{"compound": "3-layer stack of BN in Ab Bc Ab stacking", "system": "sites lettered from the bottom, anions in capitals", "method": "r2SCAN+rVV10", "remark": "not checked against measurements", "⟨φ⟩_2 − ⟨φ⟩_1 (layer averages of the electrostatic potential at the atoms, numbered from the lowest layer) [mV]": 136.0, "interlayer electron transfer from layer 1 up to layer 2 [×10¹² cm⁻²]": -3.26, "⟨φ⟩_3 − ⟨φ⟩_2 (layer averages of the electrostatic potential at the atoms, numbered from the lowest layer) [mV]": -136.0, "interlayer electron transfer from layer 2 up to layer 3 [×10¹² cm⁻²]": 3.26}
{"compound": "bare Cu(111)", "system": "reaction HfCp(NMe2)3 → C11H22HfN3* + H* (by C-H scission; HfCp(NMe2)3 = (cyclopentadienyl)tris(dimethylamido)hafnium) at a full inhibitor layer of 3-hexyne (bound by hexyne → C6H9* + ½ H2; 2.7 per nm²), less one molecule per cell,, 1.48 nm² cell", "method": "rev-vdW-DF2//r2SCAN+rVV10", "remark": "not checked against measurements; the inhibitors move aside, over an unknown barrier", "reaction energy to the adsorbed products, relative to the separated reactants [eV]": 0.10}
{"compound": "rhombohedral MoS2", "system": "As_S, on the 3a site with 3 Mo neighbours at a mean 2.40 Å", "method": "r2SCAN+rVV10", "arsenic Bader net charge at a total defect charge of -1 [e]": -0.29}
{"compound": "β-Si3N4", "space_group": "P63/m", "system": "C on Si's site next to interstitial H, charge 0, spin 1/2, about Cs symmetry", "method": "DD-PBE0 on HSE06 geometries", "remark": "this charge is never the stable one", "N↑ − N↓ summed over all C atoms [electrons]": 0.62, "N↑ − N↓ summed over all H atoms [electrons]": 0.02, "N↑ − N↓ summed over all N atoms [electrons]": 0.27, "N↑ − N↓ summed over all Si atoms [electrons]": 0.10}
{"compound": "the second intermediate in the aqueous cleavage of the Si-N bond of Si(NH2)2-NH in the ring Si(NH2)2NH(SiH2NH)2 (a cluster model of silicon nitride) by water (helped by H3PO4)", "system": "3 further explicit waters, etchant at 1 mol/L, associative path; at this point: adduct", "method": "B3LYP-D4/C-PCM", "Si–N_LG distance (LG: leaving group) [Å]": 1.754, "length of the new Si-O bond [Å]": 1.662, "angle θ between the newly formed bond and the bond to the leaving group (LG) [deg]": 119}
{"compound": "Si(100)-(2×1) with the dangling bond of each dimer atom saturated by H", "system": "band of the scissor of CH2 bonded to C and N (mixed with the antisymmetric deformation of CH3 bonded to C; antisymmetric deformation of CH3 bonded to N; 2 modes per cell) at the reacting site after the step Si-H* + Hf(NEtMe)4 → Si-Hf(NEtMe)3* + HNEtMe, 1.2 nm² cell", "method": "r2SCAN+rVV10", "remark": "the product may have lower forms", "min. harmonic freq. in the band [cm^-1]": 1470, "harmonic wave number of the uppermost mode in the band [cm^-1]": 1490}
{"compound": "pristine TiN(100)", "system": "surface Ti atom (bonded to 5 N, and to O of the adsorbate; 0.2 Å above the adsorbate-free surface's top heavy atom) beside intact adsorbed MeCHO, coverage 0.86 per nm²", "method": "r2SCAN on r2SCAN+rVV10 geometries", "atoms-in-molecules (AIM) charge on Ti in the ground state [e]": 2.01, "net Bader charge of the core-ionized titanium atom, core-hole charge included [e]": 1.65}
{"compound": "the reaction Nb(N(CH3)2)5(g) + 15/2 SiH2I2(g) → NbSi2(s) + 2 SiI4(g) + 7/2 SiI2(g) + 5 HCN(g) + 10 H2(g) + 5 CH4(g)", "method": "r2SCAN+rVV10//rev-vdW-DF2", "remark": "this method missed its lab check, putting depositions too far uphill", "ZPE-uncorrected reaction energy (electronic energies only) [eV]": 11.44, "reaction free energy at 200 °C with each gas at 1 bar [eV]": -1.07, "reaction free energy at 300 °C with each gas at 1 bar [eV]": -3.33, "reaction free energy at 400 °C with each gas at 1 bar [eV]": -5.60}
{"compound": "Si-Si oxidation in the SiH2(OH)-SiH2OH silicon cluster model by H2O2(aq)", "system": "3 further explicit waters, etchant at 1 mol/L, multistep oxidation", "method": "PBE0-D3(BJ)/SMD//B3LYP-D4", "remark": "this method missed its lab check", "ΔG‡(25 °C, largest rise from reactants or any earlier minimum) [kJ/mol]": 75.5, "log10(k_Eyring/s⁻¹) per bond at 25 °C with 1 mol/L etchant": -0.4}
{"compound": "gaseous B(NCO)3", "system": "name: tris(isocyanato)borane", "method": "binary-encounter-Bethe (BEB) theory on Hartree-Fock orbitals with an ωB97M-V threshold", "remark": "not checked against measurements", "total electron-impact ionization cross section at 100 eV [Å²]": 12.9, "total electron-impact ionization cross section at 200 eV [Å²]": 11.2, "total electron-impact ionization cross section at 500 eV [Å²]": 7.01, "total electron-impact ionization cross section at 1000 eV [Å²]": 4.37}
{"compound": "gaseous Bi(vinyl)3", "system": "name: trivinylbismuth", "method": "PBE0-D3(BJ)//ωB97X-D3(BJ)", "remark": "not checked against measurements", "vertical ionization energy [eV]": 8.30, "ionization energy (adiabatic) [eV]": 7.84}
{"compound": "a-Si2N2O (NH2: 1.7 nm⁻², OH: 3.4 nm⁻², NH: 3.4 nm⁻²)", "system": "reaction O-H* + SiH4 → O-SiH3* + H2, 1.18 nm² cell", "method": "ωB97M-V//r2SCAN+rVV10 with a CCSD(T) cluster correction", "remark": "r2SCAN+rVV10 missed its lab check on barriers; its edge-sharing tetrahedra may be unusually reactive; one patch of a glass that a learned potential made; the slab has a lower form", "ETS relative to the separated reactants [eV]": 1.28}